Calculated properties

CsKNi2Cl8 in R-3 was studied in r2SCAN+U+rVV10 shifted to the HSE06 gap, where its theoretical onset energy in excess of the band gap Eg equals 0.05 eV, its direct absorption onset at α = 10 μm⁻¹ equals 2.85 eV, its 589 nm absorption coefficient due to k-conserving transitions equals 0.00 per μm and its theoretical maximum power conversion efficiency of a 0.5 μm thick solar cell from direct absorption equals 7.8 %.
C13H11NO4 in P-1 was studied in r2SCAN+rVV10 shifted to the HSE06 gap, where its theoretical onset energy in excess of the band gap Eg equals 0.05 eV, its direct absorption onset at α = 10 μm⁻¹ equals 2.99 eV, its 589 nm absorption coefficient due to k-conserving transitions equals 0.00 per μm and its theoretical maximum power conversion efficiency of a 0.5 μm thick solar cell from direct absorption equals 4.2 %.
Within r2SCAN shifted to the HSE06 gap, Na3CrNp2S6 in C2/m is found to have a theoretical onset energy in excess of the band gap Eg of 0.27 eV, a direct absorption onset at α = 10 μm⁻¹ of 1.26 eV, a 589 nm absorption coefficient due to k-conserving transitions of 9.4 per μm and a theoretical maximum power conversion efficiency of a 0.5 μm thick solar cell from direct absorption of 23.7 %.
K3NdHo2Te6 in C2/m was studied in r2SCAN+rVV10 shifted to the HSE06 gap (remark: 4f levels left out), where its theoretical onset energy in excess of the band gap Eg equals 0.91 eV, its direct absorption onset at α = 10 μm⁻¹ equals 2.91 eV, its 589 nm absorption coefficient due to k-conserving transitions equals 0.00 per μm and its theoretical maximum power conversion efficiency of a 0.5 μm thick solar cell from direct absorption equals 4.5 %.
TlPdPaSe3 in Cmcm was studied in r2SCAN+rVV10 shifted to the HSE06 gap, where its theoretical onset energy in excess of the band gap Eg equals 0.37 eV, its direct absorption onset at α = 10 μm⁻¹ equals 1.78 eV, its 589 nm absorption coefficient due to k-conserving transitions equals 18 per μm and its theoretical maximum power conversion efficiency of a 0.5 μm thick solar cell from direct absorption equals 21.9 %.
Within r2SCAN shifted to the HSE06 gap, Zr2Ir2BiSb in Pm is found to have a theoretical onset energy in excess of the band gap Eg of 0.05 eV, a direct absorption onset at α = 10 μm⁻¹ of 2.33 eV, a 589 nm absorption coefficient due to k-conserving transitions of 6.6 per μm and a theoretical maximum power conversion efficiency of a 0.5 μm thick solar cell from direct absorption of 28.6 %.
Ba5Bi2O2 in C2/m was studied in r2SCAN+rVV10 shifted to the HSE06 gap, where its theoretical onset energy in excess of the band gap Eg equals 0.07 eV, its direct absorption onset at α = 10 μm⁻¹ equals 1.92 eV, its 589 nm absorption coefficient due to k-conserving transitions equals 17 per μm and its theoretical maximum power conversion efficiency of a 0.5 μm thick solar cell from direct absorption equals 29.6 %.
Within r2SCAN shifted to the HSE06 gap, LaTeF in P4/nmm is found to have a theoretical onset energy in excess of the band gap Eg of 0.40 eV, a direct absorption onset at α = 10 μm⁻¹ of 2.81 eV, a 589 nm absorption coefficient due to k-conserving transitions of 3.2 per μm and a theoretical maximum power conversion efficiency of a 0.5 μm thick solar cell from direct absorption of 22.0 %.
FrK2Ag3Bi2 in R-3m was studied in r2SCAN shifted to the HSE06 gap+SOC, where its theoretical onset energy in excess of the band gap Eg equals 0.13 eV, its direct absorption onset at α = 10 μm⁻¹ equals 1.79 eV, its 589 nm absorption coefficient due to k-conserving transitions equals 30 per μm and its theoretical maximum power conversion efficiency of a 0.5 μm thick solar cell from direct absorption equals 28.4 %.
C28H32N2Si2 in P-1 was studied in r2SCAN+rVV10 shifted to the HSE06 gap, where its theoretical onset energy in excess of the band gap Eg equals 0.09 eV, its direct absorption onset at α = 10 μm⁻¹ equals 3.24 eV, its 589 nm absorption coefficient due to k-conserving transitions equals 0.00 per μm and its theoretical maximum power conversion efficiency of a 0.5 μm thick solar cell from direct absorption equals 2.6 %.
Cu2NpBr6 in P21/c was studied in r2SCAN+rVV10 shifted to the HSE06 gap, where its theoretical onset energy in excess of the band gap Eg equals 0.02 eV, its direct absorption onset at α = 10 μm⁻¹ equals 2.55 eV, its 589 nm absorption coefficient due to k-conserving transitions equals 0.00 per μm and its theoretical maximum power conversion efficiency of a 0.5 μm thick solar cell from direct absorption equals 15.8 %.
Within r2SCAN+rVV10 shifted to the HSE06 gap, Ba2HfSe3S in Immm is found to have a theoretical onset energy in excess of the band gap Eg of 0.31 eV, a direct absorption onset at α = 10 μm⁻¹ of 2.56 eV, a 589 nm absorption coefficient due to k-conserving transitions of 0.82 per μm and a theoretical maximum power conversion efficiency of a 0.5 μm thick solar cell from direct absorption of 19.9 %.